First-principles data

[ωB97X-D3(BJ)] gaseous Ge2⁺, quartet, cation of: digermanium: Hirshfeld charge per Ge atom = 0.50 e, Hirshfeld spin density on each germanium atom = 1.5